Relaxed structures from a DFT study of Zr substituting for Hf at the (101) twin boundary in monoclinic HfO2

They can include metastable forms and reference structures, such as a clean host or a free molecule. Learned potentials proposed many of the starting structures, and made any amorphous part.

A slab (79 Hf, 160 O and 1 Zr atoms), relaxed in r2SCAN:
240
Lattice="5.1817 7.9432 0 -5.1817 7.9432 0 0 0 45.93" pbc="T T F"
O 1.062 3.15 6.5
O 1.062 11.093 6.5
O -1.452 6.025 6.73
O 3.729 6.025 6.73
O -1.144 9.262 6.879
O 4.038 9.262 6.879
Hf -2.929 4.56 7.125
Hf 2.253 4.56 7.125
O -3.974 6.28 7.212
O 1.208 6.28 7.212
Hf -2.396 7.77 7.195
Hf 2.785 7.77 7.195
Hf 0.055 2.32 8.061
Hf 0.055 10.263 8.061
O -1.366 3.968 8.317
O -3.67 8.893 8.334
O 1.512 8.893 8.334
O -1.366 11.911 8.316
Hf -0.242 5.831 8.655
Hf -0.242 13.774 8.655
O 1.274 4.218 8.88
O -1.635 7.33 8.938
O 3.547 7.33 8.938
O 1.274 12.161 8.88
O -1.223 1.948 9.981
O -4.266 6.868 10.015
O 0.916 6.868 10.015
O -1.223 9.891 9.981
Hf -2.862 8.335 10.333
Hf 2.32 8.335 10.333
Hf -2.376 3.703 10.361
Hf -2.376 11.646 10.361
O -0.958 5.189 10.532
O -0.958 13.132 10.532
O 1.355 2.153 10.68
O 1.355 10.097 10.68
O 1.662 4.802 11.705
O -1.36 7.857 11.735
O 3.821 7.857 11.735
O 1.662 12.745 11.705
Hf 0.208 6.192 11.918
Hf 0.208 14.135 11.918
Hf -0.209 1.728 12.009
Hf -0.209 9.671 12.009
O -3.883 8.006 12.246
O 1.299 8.006 12.246
O -1.641 3.143 12.252
O -1.641 11.087 12.252
O 0.922 2.759 13.4
O -1.264 5.79 13.416
O 0.922 10.702 13.4
O -1.264 13.733 13.416
Hf 2.364 4.167 13.619
Hf 2.364 12.11 13.619
Hf -2.368 7.604 13.726
Hf 2.814 7.604 13.726
O 1.263 5.97 13.919
O -0.923 9.017 13.93
O 4.259 9.017 13.93
O 1.263 13.913 13.919
O -1.338 3.731 15.109
O -3.519 8.634 15.087
O 1.663 8.634 15.087
O -1.338 11.674 15.109
Hf 0.213 2.103 15.298
Hf 0.213 10.046 15.298
Hf -0.22 5.548 15.412
Hf -0.22 13.491 15.412
O 1.314 3.924 15.611
O -1.64 6.99 15.628
O 3.542 6.99 15.628
O 1.314 11.867 15.611
O -4.21 6.525 16.762
O 0.972 6.525 16.762
O -1.263 9.618 16.78
O 3.919 9.618 16.78
Hf -2.807 7.996 16.991
Hf 2.375 7.996 16.991
Hf -2.374 11.428 17.079
Hf 2.807 11.428 17.079
O -1.01 4.978 17.308
O -3.915 9.824 17.285
O 1.266 9.824 17.285
O -1.01 12.921 17.308
O 1.554 4.418 18.535
O 1.554 12.361 18.535
O -1.38 7.658 18.616
O 3.802 7.658 18.616
Hf 0.19 5.955 18.699
Hf 0.19 13.898 18.699
Hf -0.198 1.46 18.809
Hf -0.198 9.403 18.809
O -1.602 2.903 18.94
O -3.944 7.779 18.875
O 1.238 7.779 18.875
O -1.602 10.846 18.94
O -1.05 5.154 20.136
O -1.05 13.097 20.136
Hf 2.461 3.975 20.314
O -3.843 9.951 20.253
O 1.339 9.951 20.253
Hf 2.461 11.918 20.314
O -3.843 5.981 20.633
O 1.338 5.981 20.633
Hf -2.721 7.948 20.572
Hf 2.461 7.948 20.572
O -1.05 9.127 20.75
O 4.132 9.127 20.75
O -1.603 6.873 21.944
O 3.578 6.873 21.944
O 1.239 3.808 22.01
O 1.239 11.751 22.01
Hf -0.198 5.429 22.075
Hf -0.198 13.372 22.075
Hf 0.19 1.984 22.187
Hf 0.19 9.928 22.187
O -1.38 3.684 22.269
O -1.38 11.627 22.269
O -3.623 8.395 22.353
O 1.559 8.395 22.353
O 1.267 5.854 23.6
O -1.003 8.941 23.576
O 4.178 8.941 23.576
O 1.267 13.798 23.6
Hf -2.373 7.454 23.805
Hf 2.809 7.454 23.805
Hf 2.377 4.023 23.896
Hf 2.377 11.967 23.896
O 0.961 2.566 24.127
O -1.258 5.642 24.102
O 0.961 10.509 24.127
O -1.258 13.585 24.102
O -1.653 3.003 25.251
O -3.865 7.897 25.277
O 1.316 7.897 25.277
O -1.653 10.946 25.251
Hf -0.223 1.572 25.471
Hf -0.223 9.515 25.471
Hf 0.215 6.075 25.582
Hf 0.215 14.019 25.582
O 1.684 4.684 25.804
O -1.339 7.692 25.772
O 3.842 7.692 25.771
O 1.684 12.628 25.804
O -0.899 5.012 26.942
O -0.899 12.955 26.942
O 1.262 2.01 26.965
O 1.262 9.953 26.965
Hf -2.37 11.567 27.164
Hf 2.812 11.567 27.164
Hf -2.813 8.132 27.266
Hf 2.369 8.132 27.266
O -4.294 6.757 27.496
O 0.887 6.757 27.496
O -1.26 9.745 27.457
O 3.922 9.745 27.457
O 1.332 4.063 28.646
O 3.476 7.05 28.616
O -1.705 7.05 28.616
O 1.332 12.007 28.647
Hf -0.22 5.674 28.849
Hf -0.22 13.618 28.849
Hf 0.219 2.242 28.944
Hf 0.219 10.185 28.945
O -1.331 3.849 29.148
O -1.331 11.792 29.149
O -3.476 8.812 29.18
O 1.706 8.811 29.181
O -3.923 6.114 30.329
O 1.259 6.113 30.33
O -0.885 9.095 30.3
O 4.297 9.095 30.299
Hf -2.375 7.724 30.531
Hf 2.806 7.723 30.531
Hf 2.373 4.288 30.636
Hf 2.373 12.231 30.635
O -1.259 5.904 30.833
O -1.259 13.847 30.833
O 0.888 2.912 30.859
O 0.888 10.855 30.86
O -1.701 3.213 31.989
O -3.849 8.153 32.015
O 1.333 8.152 32.015
O -1.7 11.156 31.99
Hf -0.222 1.834 32.205
Hf -0.22 9.777 32.208
Hf 0.223 6.343 32.313
Hf 0.223 14.287 32.313
O 1.686 4.952 32.537
O -1.33 7.958 32.524
O 3.852 7.958 32.523
O 1.686 12.896 32.536
O 1.286 2.241 33.688
O -0.935 5.293 33.675
O 1.286 10.181 33.69
O -0.934 13.238 33.674
Hf -2.388 3.896 33.92
Hf -2.384 11.841 33.921
Hf -2.8 8.369 34.015
Hf 2.381 8.366 34.016
O -1.233 2.085 34.197
O -4.261 6.984 34.227
O 0.918 6.983 34.227
O -1.233 10.029 34.2
O 1.244 4.326 35.261
O 1.24 12.268 35.256
O -1.639 7.355 35.396
O 3.541 7.351 35.393
Hf 0.267 2.564 35.599
Hf -0.216 5.875 35.567
Hf 0.267 10.505 35.609
Hf -0.212 13.818 35.568
O -3.505 9.044 35.917
O 1.675 9.04 35.919
O -1.366 4.118 35.951
O -1.367 12.063 35.951
O -0.953 1.55 36.993
O -3.865 6.39 37.049
O 1.316 6.383 37.047
O -0.953 9.497 37.005
Hf -2.348 8.008 37.275
Hf 2.832 8 37.275
O 1.073 3.117 37.596
O -1.226 6.144 37.612
O 3.957 6.144 37.611
O 1.078 11.064 37.595
Hf 2.519 4.501 37.845
Hf -2.648 4.493 37.861
Hf -0.197 1.997 38.737
O 1.393 8.436 38.721
O -3.795 8.451 38.719
Hf 0.338 6.731 38.806
Zr -0.198 9.957 38.776
Hf 0.338 14.674 38.804
O -1.454 3.487 39.045
O -1.46 11.456 39.043
O -1.135 8.195 39.218
O 4.048 8.196 39.208
O 1.518 5.314 39.424
O 1.522 13.258 39.428

A slab (79 Hf, 160 O and 1 Zr atoms), relaxed in r2SCAN:
240
Lattice="5.1817 7.9432 0 -5.1817 7.9432 0 0 0 45.93" pbc="T T F"
O 1.064 3.151 6.5
O 1.064 11.094 6.5
O -1.45 6.026 6.73
O 3.731 6.026 6.73
O -1.142 9.262 6.878
O 4.039 9.263 6.878
Hf -2.928 4.56 7.124
Hf 2.254 4.561 7.124
O -3.973 6.281 7.211
O 1.209 6.281 7.211
Hf -2.395 7.771 7.194
Hf 2.787 7.771 7.194
Hf 0.057 2.321 8.06
Hf 0.056 10.264 8.06
O -1.365 3.969 8.316
O -3.668 8.893 8.333
O 1.513 8.894 8.333
O -1.365 11.912 8.316
Hf -0.24 5.832 8.655
Hf -0.24 13.775 8.655
O 1.276 4.219 8.88
O -1.633 7.331 8.937
O 3.549 7.331 8.937
O 1.276 12.162 8.879
O -1.222 1.949 9.981
O -4.264 6.869 10.014
O 0.918 6.869 10.014
O -1.222 9.892 9.981
Hf -2.86 8.335 10.333
Hf 2.321 8.335 10.333
Hf -2.375 3.704 10.361
Hf -2.375 11.647 10.361
O -0.957 5.19 10.531
O -0.957 13.133 10.531
O 1.357 2.154 10.679
O 1.357 10.097 10.68
O 1.663 4.802 11.705
O -1.359 7.857 11.734
O 3.823 7.857 11.734
O 1.663 12.746 11.705
Hf 0.21 6.193 11.917
Hf 0.209 14.136 11.918
Hf -0.208 1.729 12.008
Hf -0.208 9.672 12.008
O -3.882 8.007 12.246
O 1.3 8.007 12.246
O -1.64 3.145 12.252
O -1.64 11.087 12.252
O 0.923 2.759 13.4
O -1.262 5.79 13.415
O 0.923 10.702 13.4
O -1.262 13.734 13.415
Hf 2.365 4.167 13.619
Hf 2.365 12.111 13.619
Hf -2.367 7.605 13.726
Hf 2.815 7.604 13.726
O 1.264 5.971 13.918
O -0.921 9.018 13.929
O 4.26 9.018 13.929
O 1.264 13.914 13.918
O -1.336 3.732 15.109
O -3.518 8.635 15.087
O 1.664 8.635 15.087
O -1.336 11.675 15.109
Hf 0.214 2.103 15.298
Hf 0.214 10.046 15.298
Hf -0.218 5.548 15.412
Hf -0.218 13.492 15.412
O 1.316 3.925 15.611
O -1.638 6.99 15.628
O 3.543 6.99 15.628
O 1.316 11.868 15.611
O -4.209 6.526 16.762
O 0.973 6.526 16.762
O -1.262 9.618 16.78
O 3.92 9.618 16.78
Hf -2.805 7.996 16.991
Hf 2.376 7.996 16.991
Hf -2.373 11.429 17.079
Hf 2.809 11.429 17.079
O -1.009 4.979 17.307
O -3.914 9.825 17.285
O 1.268 9.825 17.285
O -1.009 12.922 17.307
O 1.555 4.419 18.535
O 1.555 12.362 18.535
O -1.379 7.659 18.616
O 3.803 7.659 18.616
Hf 0.191 5.956 18.699
Hf 0.191 13.899 18.699
Hf -0.197 1.46 18.809
Hf -0.197 9.404 18.809
O -1.601 2.903 18.94
O -3.943 7.78 18.875
O 1.239 7.78 18.875
O -1.601 10.847 18.94
O -1.049 5.155 20.136
O -1.049 13.098 20.136
Hf 2.462 3.976 20.314
O -3.842 9.952 20.253
O 1.34 9.952 20.253
Hf 2.462 11.919 20.314
O -3.843 5.981 20.633
O 1.339 5.981 20.633
Hf -2.72 7.948 20.572
Hf 2.462 7.949 20.572
O -1.049 9.127 20.749
O 4.133 9.127 20.749
O -1.603 6.873 21.944
O 3.579 6.873 21.944
O 1.239 3.808 22.01
O 1.239 11.751 22.01
Hf -0.197 5.43 22.075
Hf -0.197 13.373 22.075
Hf 0.191 1.985 22.187
Hf 0.191 9.928 22.187
O -1.38 3.685 22.269
O -1.38 11.628 22.269
O -3.622 8.396 22.353
O 1.559 8.396 22.353
O 1.268 5.855 23.6
O -1.003 8.942 23.576
O 4.179 8.942 23.576
O 1.268 13.798 23.6
Hf -2.373 7.454 23.805
Hf 2.809 7.454 23.806
Hf 2.377 4.024 23.896
Hf 2.377 11.967 23.896
O 0.961 2.566 24.127
O -1.257 5.643 24.102
O 0.961 10.509 24.127
O -1.257 13.586 24.102
O -1.653 3.003 25.252
O -3.865 7.898 25.277
O 1.317 7.898 25.277
O -1.653 10.946 25.252
Hf -0.222 1.573 25.472
Hf -0.222 9.516 25.472
Hf 0.215 6.076 25.582
Hf 0.215 14.019 25.582
O 1.684 4.685 25.804
O -1.339 7.692 25.772
O 3.842 7.692 25.772
O 1.684 12.628 25.804
O -0.899 5.013 26.942
O -0.899 12.956 26.942
O 1.262 2.011 26.966
O 1.262 9.954 26.966
Hf -2.37 11.567 27.164
Hf 2.812 11.568 27.164
Hf -2.813 8.133 27.266
Hf 2.369 8.133 27.267
O -4.294 6.758 27.497
O 0.887 6.758 27.497
O -1.26 9.746 27.458
O 3.922 9.746 27.458
O 1.332 4.064 28.647
O -1.706 7.051 28.617
O 3.476 7.051 28.617
O 1.332 12.007 28.647
Hf -0.22 5.675 28.85
Hf -0.22 13.618 28.85
Hf 0.219 2.242 28.945
Hf 0.219 10.185 28.944
O -1.331 3.849 29.149
O -1.331 11.792 29.148
O -3.476 8.812 29.181
O 1.706 8.812 29.181
O -3.923 6.114 30.33
O 1.259 6.115 30.329
O -0.885 9.096 30.3
O 4.297 9.096 30.3
Hf -2.375 7.724 30.532
Hf 2.806 7.724 30.532
Hf 2.373 4.289 30.635
Hf 2.373 12.232 30.637
O -1.259 5.905 30.834
O -1.259 13.848 30.834
O 0.888 2.913 30.86
O 0.889 10.856 30.86
O -1.7 3.214 31.991
O -3.85 8.152 32.016
O 1.333 8.154 32.017
O -1.701 11.158 31.988
Hf -0.222 1.833 32.206
Hf -0.221 9.778 32.206
Hf 0.222 6.345 32.315
Hf 0.223 14.287 32.315
O 1.688 4.955 32.535
O -1.33 7.959 32.524
O 3.851 7.958 32.524
O 1.686 12.896 32.539
O 1.288 2.239 33.685
O -0.937 5.296 33.675
O 1.286 10.186 33.689
O -0.932 13.236 33.677
Hf -2.385 3.897 33.923
Hf -2.386 11.842 33.919
Hf -2.801 8.366 34.016
Hf 2.38 8.367 34.018
O -1.232 2.085 34.198
O -4.264 6.984 34.23
O 0.919 6.984 34.23
O -1.233 10.03 34.197
O 1.239 4.329 35.248
O 1.244 12.27 35.267
O 3.541 7.35 35.398
O -1.64 7.352 35.396
Hf 0.272 2.568 35.597
Hf -0.216 5.873 35.57
Hf 0.263 10.512 35.601
Hf -0.215 13.818 35.573
O -3.503 9.046 35.917
O 1.67 9.045 35.917
O -1.365 4.116 35.95
O -1.366 12.061 35.954
O -0.943 1.561 36.995
O -0.956 9.496 36.994
O -3.871 6.395 37.052
O 1.304 6.375 37.062
Hf -2.352 7.999 37.275
Zr 2.826 8.008 37.289
O 1.083 3.126 37.597
O -1.234 6.136 37.612
O 3.961 6.132 37.625
O 1.075 11.054 37.607
Hf -2.653 4.489 37.863
Hf 2.537 4.492 37.883
Hf -0.188 2.005 38.738
O 1.369 8.438 38.745
O -3.798 8.456 38.717
Hf -0.202 9.932 38.742
Hf 0.325 6.717 38.814
Hf 0.339 14.679 38.812
O -1.447 3.495 39.045
O -1.452 11.423 39.064
O -1.152 8.188 39.199
O 4.05 8.206 39.217
O 1.524 5.314 39.442
O 1.528 13.265 39.429

A slab (80 Hf and 160 O atoms), relaxed in r2SCAN:
240
Lattice="5.1817 7.9432 0 -5.1817 7.9432 0 0 0 45.93" pbc="T T F"
O 1.073 3.151 6.5
O 1.073 11.094 6.5
O -1.442 6.027 6.73
O 3.74 6.027 6.73
O -1.134 9.264 6.878
O 4.048 9.264 6.878
Hf -2.918 4.562 7.125
Hf 2.263 4.562 7.125
O -3.964 6.282 7.212
O 1.218 6.282 7.212
Hf -2.386 7.772 7.195
Hf 2.796 7.772 7.195
Hf 0.065 2.322 8.06
Hf 0.065 10.265 8.06
O -1.356 3.97 8.316
O -3.66 8.894 8.333
O 1.522 8.894 8.333
O -1.356 11.913 8.316
Hf -0.231 5.832 8.655
Hf -0.231 13.776 8.655
O 1.284 4.22 8.88
O -1.625 7.332 8.938
O 3.557 7.332 8.938
O 1.284 12.163 8.88
O -1.213 1.95 9.981
O -4.256 6.869 10.015
O 0.926 6.869 10.015
O -1.213 9.893 9.981
Hf -2.852 8.336 10.333
Hf 2.33 8.336 10.333
Hf -2.366 3.705 10.361
Hf -2.366 11.648 10.361
O -0.949 5.191 10.531
O -0.949 13.134 10.531
O 1.365 2.155 10.68
O 1.365 10.098 10.68
O 1.671 4.803 11.705
O -1.351 7.858 11.734
O 3.831 7.858 11.734
O 1.671 12.746 11.705
Hf 0.217 6.194 11.918
Hf 0.217 14.137 11.918
Hf -0.2 1.729 12.008
Hf -0.2 9.672 12.008
O -3.874 8.008 12.246
O 1.308 8.008 12.246
O -1.632 3.146 12.252
O -1.632 11.089 12.252
O 0.931 2.759 13.4
O -1.255 5.791 13.416
O 0.931 10.703 13.4
O -1.255 13.735 13.416
Hf 2.372 4.168 13.619
Hf 2.372 12.111 13.619
Hf -2.36 7.605 13.727
Hf 2.822 7.605 13.726
O 1.271 5.971 13.919
O -0.915 9.019 13.929
O 4.266 9.019 13.929
O 1.271 13.914 13.919
O -1.331 3.732 15.109
O -3.512 8.635 15.087
O 1.67 8.635 15.087
O -1.331 11.675 15.109
Hf 0.22 2.104 15.299
Hf 0.22 10.047 15.299
Hf -0.212 5.549 15.412
Hf -0.212 13.492 15.412
O 1.321 3.925 15.611
O -1.632 6.991 15.629
O 3.55 6.991 15.629
O 1.321 11.868 15.611
O -4.203 6.525 16.763
O 0.979 6.525 16.763
O -1.257 9.619 16.78
O 3.925 9.62 16.78
Hf -2.801 7.996 16.991
Hf 2.381 7.997 16.991
Hf -2.368 11.43 17.079
Hf 2.814 11.43 17.079
O -1.004 4.979 17.307
O -3.909 9.825 17.285
O 1.272 9.825 17.285
O -1.004 12.922 17.307
O 1.558 4.419 18.535
O 1.558 12.362 18.535
O -1.375 7.659 18.615
O 3.807 7.659 18.615
Hf 0.194 5.956 18.699
Hf 0.194 13.9 18.699
Hf -0.193 1.461 18.809
Hf -0.193 9.404 18.809
O -1.598 2.904 18.941
O -3.939 7.78 18.875
O 1.243 7.78 18.875
O -1.598 10.847 18.941
O -1.048 5.157 20.135
O -1.048 13.1 20.135
Hf 2.464 3.976 20.314
O -3.839 9.952 20.253
O 1.342 9.952 20.253
Hf 2.464 11.919 20.314
O -3.841 5.982 20.633
O 1.341 5.982 20.633
Hf -2.718 7.949 20.572
Hf 2.464 7.949 20.572
O -1.046 9.127 20.749
O 4.136 9.127 20.749
O -1.602 6.873 21.945
O 3.58 6.873 21.945
O 1.239 3.808 22.01
O 1.24 11.751 22.01
Hf -0.197 5.43 22.075
Hf -0.197 13.373 22.075
Hf 0.191 1.985 22.187
Hf 0.191 9.928 22.187
O -1.38 3.685 22.268
O -1.38 11.628 22.268
O -3.622 8.396 22.353
O 1.56 8.396 22.353
O 1.267 5.855 23.6
O -1.004 8.942 23.575
O 4.178 8.942 23.575
O 1.267 13.798 23.6
Hf -2.374 7.454 23.806
Hf 2.808 7.454 23.805
Hf 2.377 4.024 23.896
Hf 2.377 11.967 23.896
O 0.96 2.566 24.127
O -1.259 5.642 24.102
O 0.96 10.51 24.127
O -1.259 13.585 24.102
O -1.655 3.002 25.251
O -3.867 7.897 25.277
O 1.315 7.897 25.276
O -1.655 10.946 25.252
Hf -0.225 1.573 25.471
Hf -0.225 9.516 25.471
Hf 0.213 6.075 25.582
Hf 0.213 14.018 25.582
O 1.682 4.685 25.803
O -1.342 7.692 25.771
O 3.84 7.692 25.771
O 1.682 12.628 25.803
O -0.902 5.011 26.941
O -0.902 12.955 26.941
O 1.259 2.01 26.965
O 1.259 9.953 26.965
Hf -2.373 11.566 27.164
Hf 2.809 11.567 27.164
Hf -2.816 8.132 27.266
Hf 2.365 8.132 27.266
O -4.298 6.757 27.496
O 0.884 6.757 27.496
O -1.263 9.745 27.457
O 3.919 9.745 27.457
O 1.327 4.063 28.646
O -1.71 7.05 28.616
O 3.472 7.05 28.616
O 1.327 12.006 28.646
Hf -0.225 5.674 28.849
Hf -0.225 13.617 28.849
Hf 0.215 2.241 28.944
Hf 0.215 10.184 28.944
O -1.336 3.848 29.148
O -1.336 11.791 29.148
O -3.48 8.811 29.18
O 1.701 8.811 29.18
O -3.928 6.113 30.329
O 1.254 6.113 30.329
O -0.89 9.094 30.299
O 4.292 9.094 30.299
Hf -2.381 7.723 30.531
Hf 2.801 7.723 30.531
Hf 2.368 4.287 30.635
Hf 2.368 12.231 30.635
O -1.264 5.903 30.833
O -1.264 13.846 30.833
O 0.883 2.911 30.859
O 0.883 10.854 30.859
O -1.706 3.213 31.989
O -3.855 8.151 32.015
O 1.326 8.151 32.015
O -1.706 11.156 31.989
Hf -0.228 1.832 32.205
Hf -0.228 9.775 32.205
Hf 0.217 6.343 32.314
Hf 0.217 14.286 32.314
O 1.68 4.952 32.536
O -1.337 7.957 32.523
O 3.845 7.957 32.523
O 1.68 12.895 32.536
O 1.28 2.238 33.688
O -0.942 5.294 33.675
O 1.28 10.181 33.688
O -0.942 13.237 33.675
Hf -2.392 3.896 33.92
Hf -2.392 11.839 33.921
Hf -2.808 8.365 34.017
Hf 2.374 8.365 34.016
O -1.239 2.084 34.197
O -4.271 6.983 34.228
O 0.911 6.983 34.229
O -1.239 10.027 34.197
O 1.233 4.325 35.256
O 1.233 12.268 35.255
O -1.649 7.349 35.398
O 3.532 7.349 35.398
Hf 0.261 2.564 35.599
Hf -0.223 5.872 35.569
Hf 0.261 10.507 35.599
Hf -0.223 13.815 35.569
O -3.512 9.043 35.919
O 1.67 9.043 35.919
O -1.374 4.116 35.951
O -1.374 12.059 35.95
O -0.961 1.549 36.992
O -0.962 9.493 36.992
O -3.877 6.389 37.051
O 1.304 6.389 37.051
Hf -2.361 7.999 37.277
Hf 2.821 7.998 37.276
O 1.066 3.12 37.599
O -1.235 6.136 37.615
O 3.946 6.136 37.615
O 1.066 11.063 37.599
Hf -2.657 4.489 37.868
Hf 2.525 4.489 37.868
Hf -0.206 1.994 38.736
O -3.809 8.448 38.72
O 1.373 8.449 38.72
Hf -0.205 9.938 38.736
Hf 0.327 6.729 38.807
Hf 0.327 14.671 38.807
O -1.461 3.484 39.05
O -1.461 11.427 39.05
O -1.15 8.193 39.202
O 4.032 8.193 39.203
O 1.518 5.319 39.429
O 1.519 13.262 39.429
